DFT results

The band of the bend of GeH bonded to Ge and two Si (2 modes per cell) at the reacting site before the step Br* + H* → HBr(g) (at two bonded surface atoms (Ge-Br and Ge-H)) on Si(110) surface with all other sites capped by H (lateral cell size 1.3 nm²) was studied in r2SCAN+rVV10, where its harmonic vibrational frequency of the band's lowest mode equals 563 cm⁻¹ and its harmonic vibrational frequency of the band's highest mode equals 583 cm⁻¹.
The band of the rock of CH3 bonded to N (mixed with the antisymmetric N-C stretch of CH3 bonded to N; the 2nd highest in wavenumber of 4 such; 2 modes per cell) at the reacting site before the step O-H* + O-SiMe2(NMe2)* → (O)2SiMe2* + HNMe2 (earlier: SiMe2(NMe2)2 binds at O-H and loses NMe2 as HNMe2) on amorphous SiO2 with a surface OH density of 4.1 nm⁻² (lateral cell size 1.5 nm²) was studied in r2SCAN+rVV10 (remark: such values missed their lab check in r2SCAN+rVV10; one small patch, and a learned potential made the glass), where its harmonic vibrational frequency of the band's lowest mode equals 1167 cm⁻¹, its harmonic vibrational frequency of the band's highest mode equals 1178 cm⁻¹, its ω_harm for an E-field along the surface normal equals 1168 cm⁻¹ and its ω_harm (E ∥ surface) equals 1175 cm⁻¹.